Crystal	Symmetry	Functional	Result	experimental value
PbSnS2	P21/m	HSE	computed minimum direct band gap 1.54 eV	-
monoclinic I₂Te	C2/m	HSE	computed minimum direct band gap 0.87 eV	-
orthorhombic LiMg₂N₄Tc	Pmn2₁	HSE	computed minimum direct band gap 3.27 eV	-
orthorhombic CsLuSe₃Zn	Cmcm	HSE	computed minimum direct band gap 3.19 eV; theoretical density 5.61 g/cm^3; signed distance to the hull of all other phases (positive above) -36 meV atom⁻¹	-
TlSbS2	Cm	HSE	computed minimum direct band gap 0.89 eV; theoretical density 6.05 g/cm^3	TlSbS2 (P-1): smallest direct gap = 1.69 eV (300 K, reflectivity); TlSbS2 (weissbergite, P-1): density = 5.79 g/cm³
tetragonal Mn₂SSe	P4/nmm	HSE	computed minimum direct band gap 2.70 eV	-
triclinic KMoNbO₆	P1	HSE	computed minimum direct band gap 3.53 eV	-
orthorhombic OSn	Cmce	HSE	computed minimum direct band gap 2.50 eV	OSn (P4/nmm): smallest direct gap = 2.5 eV
KAlO2	I-42d	HSE	computed minimum direct band gap 5.81 eV	-
tetragonal Cu₂S₄TiTl₂	P4₂/mcm	HSE	computed minimum direct band gap 2.28 eV	-
Y2CBr2	R-3m	HSE	computed minimum direct band gap 1.66 eV	-
chalcopyrite GeSb₂Zn	I4̄2d	HSE	computed minimum direct band gap 0.60 eV	-
monoclinic In₂Se₂Te	Cc	HSE	computed minimum direct band gap 1.61 eV	-
Si2S3	P-31m	HSE	computed minimum direct band gap 3.81 eV	-
monoclinic CaP₂S₆Sn	Pc	HSE	computed minimum direct band gap 2.69 eV; computed fundamental gap including spin–orbit effects 2.47 eV	-
monoclinic Br₂MoO₂	Cc	HSE	computed minimum direct band gap 2.21 eV	-
rhombohedral CsNb₂O₆Rb	R3m	HSE	computed minimum direct band gap 4.39 eV	-
orthorhombic ClFSn	Pnma	HSE	computed minimum direct band gap 4.18 eV	-
orthorhombic Br₂Li₄Se	Amm2	r2SCAN+D4	computed minimum direct band gap 3.94 eV	-
L-FOSb	Pnma	HSE	computed minimum direct band gap 4.48 eV	-
layered perovskite F₄K₂Mg	-	r2SCAN+rVV10	computed minimum direct band gap 7.65 eV	-
monoclinic BHO₂	Cc	HSE	computed minimum direct band gap 9.53 eV	-
rhombohedral AlNaS₂	R3̄m	HSE	computed minimum direct band gap 4.10 eV; theoretical density 2.65 g/cm^3; signed distance to the hull of all other phases (positive above) 43 meV atom⁻¹	-
cubic Cl₆CsInTe	F4̄3m	HSE	computed minimum direct band gap 3.40 eV	-
orthorhombic AsCa₂H	Cmcm	HSE	computed minimum direct band gap 2.04 eV; theoretical density 3.05 g/cm^3; signed distance to the hull of all other phases (positive above) 0 meV atom⁻¹	-
NiHfS2	P3m1	HSE	computed minimum direct band gap 1.23 eV	-
PbI2	P-62m	HSE	computed minimum direct band gap 2.61 eV	PbI2 (hexagonal, P-3m1): band gap = 2.3 eV (300 K, direct)
monoclinic BRbSe₃Tl₂	P2₁/c	HSE	computed minimum direct band gap 2.61 eV	-
rhombohedral MoS₂	-	HSE06+D3	computed minimum direct band gap 2.35 eV; theoretical density 5.34 g/cm^3; signed distance to the hull of all other phases (positive above) -263 meV atom⁻¹	density = 5.0098 g/cm³ (3R, single crystal)
monoclinic Cl₁₂I₈Sn₃	C2	HSE	computed minimum direct band gap 2.17 eV	-
KSrF3	R3c	HSE	computed minimum direct band gap 8.33 eV	-
orthorhombic GaSe₃Y	Cmc2₁	HSE06+D3	computed minimum direct band gap 2.09 eV; theoretical density 5.01 g/cm^3; signed distance to the hull of all other phases (positive above) 69 meV atom⁻¹	-